Computed values

| Formula | Symmetry | System | Functional | Remark | Result |
|---|---|---|---|---|---|
| delafossite palladium cobaltate | R-3m | - | AM05 | - | density of electronic states g(E) within roughly 0.2 eV on either side of the Fermi level 0.175 states/eV per atom; Fermi velocity averaged over the Fermi surface 4.936 10⁵ m/s |
| Hf2MgN | C2/m | - | HISS | - | cell volume per atom 17.1 Å³ per atom |
| Cs2Li2Cd2Te3Se | C2 | - | optB88-vdW | - | cell volume per atom 33.2 Å³ per atom |
| Zn2CuBS4 | I-4 | - | PBEsol | - | C33 136.2 GPa; C44 61.28 GPa; highest phonon frequency at q = 0 for the cell used in the calculation 632.4 cm^-1; Hill-averaged Poisson ratio 0.298; longitudinal wave velocity of the polycrystalline aggregate 6.146 km/s; shear sound speed (polycrystalline) 3.296 km/s |
| In4NAs2Sb | P3m1 | - | PET-MAD-S 1.6 (machine-learned potential) | without LO-TO splitting | ω_max(Γ) 509 cm^-1 |
| AlMg2Y3 | P4/mmm | - | PBEsol | - | cell volume per atom 25.2 Å³ per atom |
| Zn5Sr | P6/mmm | - | HSE06 | doubtful | density of electronic states g(E) within roughly 0.2 eV on either side of the Fermi level 0.417 states/eV per atom |
| TiNBr | R-3m | -2% uniaxial strain along [11-20] | MACE-MPA-0+D3(BJ) (machine-learned potential) | - | frequency of the lowest Γ-point optical mode (negative values denote imaginary frequencies) 66.73 cm^-1 |
| SrCa4O5 | C2/m | +1.6% biaxial strain in the (001) plane, other dimensions held | r2SCAN+D4 | - | ε∞ (isotropic average) 3.515; n_avg (long-wavelength limit, mean over directions) 1.875 |
| VTiTa4N6 | P-6 | - | PBEsol | - | bulk modulus B 308 GPa |
| Sn2Si3C4Ge | R3m | at 6 gigapascals | r2SCAN | - | frequency of the lowest Γ-point optical mode (negative values denote imaginary frequencies) 67.63 cm^-1 |
| V6GeAs | Pm-3 | - | PET-OMat-S (machine-learned potential) | - | frequency of the lowest Γ-point optical mode (negative values denote imaginary frequencies) 135.1 cm^-1 |
| gallium tantalate | C2/m | - | SevenNet-0+D3(BJ) (machine-learned potential) | - | formation energy from the elements -2.49 eV per atom |
| B1 tantalum carbide | - | -1% isotropic strain within the (110) plane | HSE06 | without LO-TO splitting | ω_max(Γ) 605 cm^-1 |
| Cs2KCo3Se6 | C2/m | +2.4% biaxial strain in the (100) plane | PBEsol | - | frequency of the lowest Γ-point optical mode (negative values denote imaginary frequencies) 41.04 cm^-1 |
| PbHgSSe | P63mc | - | HSE06 | without LO-TO splitting | ω_max(Γ) 199 cm^-1 |